{"formula": "TaCu3S3Te", "sg": "R3m, no. 160", "case": "-1% [1-100] uniaxial strain", "xc": "HSE06", "remark": "doubtful", "electron effective mass m* [m₀]": 1.07}
{"formula": "CdPb5SeTe5", "sg": "P3m1, no. 156", "xc": "SCAN+rVV10", "electron effective mass m* [m₀]": 0.14}
{"formula": "FeNaRb2Br6", "sg": "Fm-3m, no. 225", "xc": "HSE06", "remark": "not the ground state; doubtful: the result may have an error that comes from the set-up or the analysis", "electron effective mass m* [m₀]": 0.81}
{"formula": "TiMn2ZnO6", "sg": "R3, no. 146", "case": "+1.5% (0001) biaxial strain, out-of-plane dimension fixed", "xc": "PBEsol", "remark": "doubtful", "electron effective mass m* [m₀]": 2.21}
{"formula": "ordered Cd0.4Zn0.6Se", "sg": "I-4m2, no. 119", "case": "(001) biaxial strain, ε = +3.6%", "xc": "r2SCAN+D3(BJ)", "electron effective mass m* [m₀]": 0.11}
{"formula": "CuPbSeF", "sg": "P4/nmm, no. 129", "xc": "r²SCAN", "remark": "doubtful", "electron effective mass m* [m₀]": 0.65}
{"formula": "C2H4N2S2", "sg": "P21/c", "case": "at 4 GPa", "xc": "vdW-DF-cx", "electron effective mass m* [m₀]": 1.56}
{"formula": "ordered PbSe0.5Te0.5", "case": "atomically thin sheet", "xc": "r²SCAN", "electron effective mass m* [m₀]": 0.21}
{"formula": "Rb2Na2AuBr2Cl", "sg": "P2/m", "xc": "LDA", "electron effective mass m* [m₀]": 0.40}
{"formula": "AuK3Cs2O2Te", "sg": "P-4m2, no. 115", "xc": "TM", "electron effective mass m* [m₀]": 1.13}
{"formula": "TaRbP2O8", "sg": "C2/m, no. 12", "case": "+1% [001] uniaxial strain", "xc": "r²SCAN", "remark": "doubtful", "electron effective mass m* [m₀]": 1.33}
{"formula": "hexagonal cadmium monosulfide", "xc": "PBEsol+D3(BJ)", "electron effective mass m* [m₀]": 0.11, "experiment": "electron mass 0.21 m_e (average weighted mass)"}
{"formula": "Na3VTe4", "sg": "P-43m", "case": "on the lattice of Ag3VTe4", "xc": "r²SCAN", "electron effective mass m* [m₀]": 1.62}
{"formula": "sodium hydroselenide", "sg": "P21/m, no. 11", "case": "+1.5% shear deformation between [001] and [010]", "xc": "r²SCAN", "electron effective mass m* [m₀]": 0.30}
{"formula": "Mg4TiSnO8", "sg": "P-1", "case": "-1.5% biaxial strain in the (001) plane", "xc": "PBEsol", "electron effective mass m* [m₀]": 0.94}
{"formula": "C4Br6", "sg": "C2/m, no. 12", "xc": "r2SCAN+rVV10", "electron effective mass m* [m₀]": 1.80}
{"formula": "C14H14Cl2HgN2O", "sg": "P-1, no. 2", "xc": "r2SCAN+D3(BJ)", "remark": "doubtful", "electron effective mass m* [m₀]": 3.58}
{"formula": "CS14", "sg": "R-3m", "xc": "TM", "electron effective mass m* [m₀]": 0.67}
{"formula": "Ag2GeTe3", "sg": "Cmc21, no. 36", "xc": "r²SCAN", "remark": "doubtful: the gap is so narrow that the bands may be inverted", "electron effective mass m* [m₀]": 0.06}
{"formula": "C5H5NO3", "sg": "P-1, no. 2", "xc": "LDA", "remark": "doubtful", "electron effective mass m* [m₀]": 3.36}
{"formula": "Bi7O5F11", "sg": "C2, no. 5", "xc": "r²SCAN", "electron effective mass m* [m₀]": 0.98}
{"formula": "C4H5Br3O3", "sg": "P-1, no. 2", "case": "at 6 GPa", "xc": "PBEsol+D3(BJ)", "electron effective mass m* [m₀]": 1.24}
{"formula": "CHI3", "sg": "P63, no. 173", "case": "at 3 GPa", "xc": "r2SCAN+D3(BJ)", "electron effective mass m* [m₀]": 1.50}
{"formula": "CdZnSr4Si4O2S12", "sg": "P-4, no. 81", "case": "+3% [100] uniaxial strain, lateral dimensions fixed", "xc": "PBEsol", "electron effective mass m* [m₀]": 0.34}
{"formula": "Al4GaP4As", "sg": "R3m, no. 160", "xc": "mTASK", "electron effective mass m* [m₀]": 0.33}
{"formula": "CdPb4Se5", "sg": "I4/mmm", "xc": "HSE06", "electron effective mass m* [m₀]": 0.21}
{"formula": "AlY3O6", "sg": "R3, no. 146", "case": "at 12 GPa", "xc": "r²SCAN", "electron effective mass m* [m₀]": 0.75}
{"formula": "Pb3CdSSe3", "sg": "Immm, no. 71", "case": "Imm2 ordered phase, 42% dissimilar pairs", "xc": "r²SCAN", "remark": "doubtful", "electron effective mass m* [m₀]": 0.31}
{"formula": "CS2", "sg": "P42/mnm", "case": "at 2 GPa", "xc": "rVV10", "electron effective mass m* [m₀]": 0.82}
{"formula": "C2I4O2Pt2", "sg": "C2/c", "case": "-1.5% biaxial strain in the (001) plane", "xc": "rVV10", "remark": "doubtful: the result may have an error that comes from the set-up or the analysis", "electron effective mass m* [m₀]": 1.98}
{"formula": "carborundum", "sg": "P3m1, no. 156", "xc": "r²SCAN", "electron effective mass m* [m₀]": 0.35, "experiment": "SiC (α, P63mc): electron mass 0.6 m_e (averaged effective mass)"}
{"formula": "Ga2SeSTe", "sg": "Cc, no. 9", "case": "+4.5% shear deformation between [010] and [001]", "xc": "r²SCAN", "remark": "doubtful", "electron effective mass m* [m₀]": 0.40}